First-principles data

Task: estimate the r²SCAN on HSE06 geometries result for a silicon vacancy paired with a boron atom occupying a silicon lattice site in beta-silicon carbide (3C polytype, charge state -1, S = 1, approximately Cs symmetry) (remark: the ground state is unsure; may be spin-contaminated).
Answer: net spin on all the B atoms 0.01 electrons, net spin on all the C atoms 1.93 electrons and net spin on all the Si atoms 0.06 electrons

Q: What does LAK on r²SCAN geometries give for a Zn atom (bonded to 5 O; 3.23 Å from the defect) at an O vacancy (charge 0; the missing O was bonded to 2 In and 1 Zn; nearest metals In at 1.6 Å, Zn at 1.6 Å, In at 2.1 Å, Zn at 2.9 Å and Zn at 3.2 Å) in amorphous In-Zn oxide (In:Zn = 1:2) (remark: such values missed their lab check; a learned potential made the glass; the sign means little, as η is near 1)?
A: The quadrupole coupling C_Q of ⁶⁷Zn is 15.2 MHz.

Task: estimate the rev-vdW-DF2 result for the reaction SiHCl3* → SiHCl2* + Cl* on Si-terminated IrSi(011) (axes b < a < c) precovered with 7.6 Cl per nm² (simulation cell of 1.57 nm² in the surface plane) (remark: this method missed its lab check on clean surfaces' barriers; the layer rearranges into a higher form than its reference, and a lower one may exist; the clean surface's value is doubtful).
Answer: energy of the transition state less that on the clean surface, both relative to the gas 1.76 eV

Q: What does HSE give for wurtzite AlN co-doped with 25% Mg and 25% Hf on the cation sublattice, with the dopants filling adjacent basal planes one after another (fully relaxed Al24Mg12Hf12N48 supercell) (remark: the same calculation in r2SCAN+rVV10 missed its lab check)?
A: The electromechanical coupling kt² is 9.5 %.

Q: What does ωB97M-V/SMD//B3LYP-D4 give for the intermediate in the aqueous cleavage of the In-As bond of In(OH)2(H2O)-AsH2 (a cluster model of InAs) by water (1 further explicit water, in pure water, hydrolysis; at this point: with the bond whole and no new group other than water on the metal)?
A: The In-As Wiberg bond order (bond to the leaving group) is 0.46, the intrinsic atomic orbital charge on the central In is 1.48 e and the intrinsic atomic orbital charge on the leaving As is 0.28 e.

Task: estimate the RPBE//rev-vdW-DF2 result for the reaction Ni(CH2CHCH2)(Cp)* → Ni(CH2CHCH2)* + (Cp)* on Si-terminated NiSi2(111) precovered with 15.6 Ni per nm² (1.15 nm² cell) (remark: close to its periodic image, so may depend on the cell's size; the top lies below the separated reactants or products).
Answer: activation barrier from the adsorbed reactant -0.04 eV and energy of the transition state relative to the gas-phase reactant -0.38 eV

Task: estimate the r²SCAN result for Y2O3 (yttrium(III) oxide) (Ia-3) (bixbyite-type, [110] tensile loading, all other stress components relaxed).
Answer: volume change (at 1% tensile strain) 0.4 %, volume change (at 2.5% tensile strain) 1.0 %, volume change (at 5% tensile strain) 1.9 %, volume change (at 7.5% tensile strain) 2.7 %, volume change (at 10% tensile strain) 3.6 % and volume change (at 12.5% tensile strain) 4.3 %

Task: estimate the DD-PBE0 on HSE06 geometries result for a titanium atom occupying a hafnium lattice site paired with a lanthanum atom occupying a hafnium lattice site in zircon-type hafnium orthosilicate (charge +1, spin 1, about C1 symmetry, nucleus: O with 1 Si at 1.65 Å and 2 Hf at 2.15 to 2.30 Å, 2.23 Å from the atom with the most spin).
Answer: isotropic ¹⁷O hyperfine coupling a -26.8 MHz, axial ¹⁷O hyperfine coupling b (A∥ = a + 2b) -25.1 MHz, quadrupole coupling eQVzz/h of ¹⁷O 3.62 MHz and net spin on the atom (in its Voronoi cell) 0.295 electrons

Task: estimate the HISS result for an Cl-containing N vacancy near the interface of a SiO2 layer on Si3N4 (at a depth of 1.1 Å in amorphous SiO2 from interface 1) (remark: one site in one model; the defect moves or rebonds away from this site; its rebonding leaves an atom further out short of a bond; not checked against measurements).
Answer: binding energy (positive if bound) relative to a free Cl atom (charge 0 before and after) 0.77 eV, binding energy (positive if bound) relative to a free Cl atom (Fermi level at the VBM of amorphous Si3N4) 3.50 eV, binding energy (positive if bound) relative to a free Cl atom (Fermi level at mid-gap of amorphous Si3N4) 0.77 eV and binding energy (positive if bound) relative to a free Cl atom (Fermi level at the CBM of amorphous Si3N4) -0.87 eV

Q: What does r²SCAN give for a hydrogen interstitial defect paired with a nitrogen atom occupying an oxygen lattice site in monoclinic gallia (O site with Ga coordination number 3 and average bond distance 1.87 Å, supercell moment 1 μB for charge +1, 0 μB for charge 0, metastable atomic arrangement for charge 0) (remark: one charge is never the lowest (negative U); the host also self-traps holes; such barriers missed their lab check, and real ones can be far lower)?
A: The classical capture barrier from the configuration-coordinate curves (hole capture at charge 0) is 0.18 eV and the Marcus capture barrier (hole capture at charge 0) is 0.15 eV.

Task: estimate the harmonic transition-state theory on RPBE//rev-vdW-DF2 result for the reaction Ru(chd)(CO)3* → Ru(cyclo[CH2CHCHCHCHCH])(CO)3* + H* on Al-terminated RuAl(100) precovered with 14.9 Al per nm² (1.61 nm² cell, chd: 1,3-cyclohexadiene) (remark: the layer is metastable; may be too fast, as any rise to the separated fragments isn't counted).
Answer: log10 of the reaction probability per collision from the gas (300 °C) -24.8

Q: What does rev-vdW-DF2 give for CH3F on Rh(100)?
A: The C-H bond length within the adsorbate is 1.10 Å and the C-F bond length within the adsorbate is 1.42 Å.

Q: What does rev-vdW-DF2//r²SCAN+rVV10 give for the reaction 1/2 Cl2(g) → Cl(surface) on initially bare Ir(100), after adsorbing 6.8 Cl per nm² (1.18 nm² cell) (remark: r2SCAN+rVV10 missed its lab check)?
A: The mean reaction energy (from zero up to this coverage) is -2.04 eV and the mean reaction energy (from 3.4 per nm² up to this coverage) is -2.01 eV.

Task: estimate the LAK on r²SCAN geometries result for an O atom (bonded to 3 Ga; 2.52 Å from the defect) at an O vacancy holding one H (charge +1; as H on metal; the missing O was bonded to 2 In and 1 Ga; nearest metals Ga at 1.7 Å, In at 2.2 Å, In at 2.3 Å, Ga at 3.0 Å and Zn at 3.1 Å) in a-InGaZnO4 (low density, 4.75 g/cc) (remark: such values missed their lab check; a learned potential made the glass).
Answer: quadrupole coupling C_Q of ¹⁷O 5.53 MHz

Q: What does ωB97M-V//ωB97X-D3(BJ) give for the reactant adduct in the vapor-phase ligand-exchange step TaBr5 + SiH2I2 → TaBr4I + SiH2BrI (spin multiplicity 1) (remark: not checked against measurements)?
A: The enthalpy at 298 K relative to the separated reactants is -19.6 kJ/mol.

Q: What does r²SCAN ΔSCF on r²SCAN+rVV10 geometries give for an O atom (in C2H6GaO; bonded to H and Ga; accepting an H bond from O, donating an H bond to O) of the adsorbed product of the step O-GaEt2* + H2O → O-GaEt(OH)* + C2H6 (earlier: GaEt3 binds at O-H and loses Et as C2H6) on hydroxylated rutile SnO2(110) with surface densities of 4.7 terminal and 4.7 bridging OH per nm² (surface coverage 0.78 nm⁻²) (remark: not checked against measurements; the product may have lower forms)?
A: The core-level O 1s binding-energy shift (relative to O bonded to 2 H in gaseous H2O) is -3.40 eV, the initial-state part of the O 1s shift (relative to O bonded to 2 H in gaseous H2O) is -0.22 eV and the final-state (screening) part of the O 1s shift (relative to O bonded to 2 H in gaseous H2O) is -3.18 eV.

Q: What does HSE give for a magnesium atom occupying a germanium lattice site in alpha-quartz germanium oxide (P3_121) (charge +1, spin 3/2, about C2 symmetry, nucleus: Ge with 4 O at 1.73 to 1.75 Å, 4.03 Å from the atom with the most spin, mean of 2 alike) (remark: a lower, rearranged state exists; the ground state is unsure; the isotropic part lacks core polarization)?
A: The principal ⁷³Ge hyperfine value (smallest in size) is 4.62 MHz, the principal ⁷³Ge hyperfine value (middle in size) is 4.69 MHz and the principal ⁷³Ge hyperfine value (largest in size) is 4.75 MHz.

Q: What does RPBE//rev-vdW-DF2 give for the reaction Pt(CH3)3(Cp)* → Pt(CH2)(CH3)2(Cp)* + H* on Si-terminated PtSi(011) (axes b < a < c) precovered with 17.7 Pt per nm² (simulation cell of 1.58 nm² in the surface plane) (remark: the barrier may be far too high, as the path may not begin at the reactant's lowest pose; it binds differently on the clean surface)?
A: The energy of the transition state less that on the clean surface, both relative to the gas is -0.88 eV.

Task: estimate the LDA result for an AbC CaB-stacked parallel bilayer of MgCl2 over ZrS2 (anion positions in capital letters, lowest plane first, strained to remove the lattice mismatch) (remark: not checked against measurements).
Answer: energy relative to AbC AbC stacking 47.99 meV per unit cell, interlayer spacing between the facing atomic planes 3.497 Å and electrostatic potential step (vacuum above minus below) 140.7 mV

Q: What does r²SCAN give for an O atom (bonded to 1 In and 3 Zn; 3.05 Å from the defect) at an O vacancy (charge +2; the missing O was bonded to 2 In and 2 Zn; nearest metals Zn at 2.1 Å, In at 2.3 Å, In at 2.3 Å, Zn at 2.4 Å and Zn at 3.5 Å) in amorphous In-Ga-Zn oxide (In:Ga:Zn = 2:1:3) (remark: such values missed their lab check; a learned potential made the glass)?
A: The quadrupole coupling C_Q of ¹⁷O is -2.36 MHz and the field-gradient asymmetry η is 0.71.

Q: What does r²SCAN ΔSCF on r²SCAN+rVV10 geometries give for a Cl atom (in Cl5Si2; bonded to Si; one of 5 alike) of the adsorbed product of the step O-H* + Si2Cl6 → O-Si(SiCl3)Cl2* + HCl (SiCl3 = trichlorosilyl) on hydroxylated wurtzite ZnO(10-10) with 3.0 on-top OH, 3.0 μ-OH and 3.0 H2O per square nanometre (surface coverage 0.75 nm⁻²) (remark: not checked against measurements; the product may have lower forms)?
A: The core-level Cl 2p3/2 binding-energy shift (relative to Cl bonded to Si in gaseous Si2Cl6) is -1.47 eV, the initial-state part of the Cl 2p3/2 shift (relative to Cl bonded to Si in gaseous Si2Cl6) is -0.56 eV and the final-state (screening) part of the Cl 2p3/2 shift (relative to Cl bonded to Si in gaseous Si2Cl6) is -0.91 eV.

Q: What does HSE06 on r²SCAN geometries give for a Ga atom (bonded to 4 O; to 5 O without the defect; 2.63 Å from the defect) at an O vacancy with one H 2.9 Å away (charge -1; as H on metal; the missing O was bonded to 2 In and 2 Ga; the metals nearest to the vacant site are Zn at 0.9 Å, In at 2.2 Å, In at 2.4 Å, Ga at 2.6 Å and Zn at 3.4 Å) in amorphous indium gallium zinc oxide with an atomic ratio of In:Ga:Zn = 2:3:1 (remark: such values missed their lab check; a learned potential made the glass; metals trap two of the electrons, and in HSE06 such forms are almost never as stable as charge +1)?
A: The quadrupole coupling C_Q of ⁷¹Ga is 22.0 MHz.

Q: What does r²SCAN give for an O atom (bonded to 4 In; 2.93 Å from the defect) at an O vacancy holding one H (charge +1; as H on metal; the missing O was bonded to 4 In; nearest metals In at 2.2 Å, In at 2.3 Å, In at 2.3 Å, In at 2.4 Å and In at 3.6 Å) in a-InGaO (In:Ga = 3:1) (remark: not checked against measurements; a learned potential made the glass; without the cell's charged background, about 0.2 eV higher per unit of positive charge; with the core hole its sign may differ)?
A: The initial-state O 1s binding-energy shift (relative to its element's mean in the defect-free film) is 0.23 eV and the initial-state O 1s binding-energy shift (relative to the same atom without the defect) is 0.09 eV.

Q: What does optB88-vdW//rev-vdW-DF2 give for the reaction 5 HfBr4(g) + 8 SiHCl3(g) + 10 H2(g) → Hf5Si4(s) + 4 SiCl4(g) + 20 HBr(g) + 8 HCl(g) (remark: this method missed its lab check, putting depositions too far uphill)?
A: The electronic reaction energy is 28.65 eV, the reaction free energy with each gas at 1 bar (200 °C) is 22.88 eV, the reaction free energy with each gas at 1 bar (300 °C) is 21.75 eV and the reaction free energy with each gas at 1 bar (400 °C) is 20.64 eV.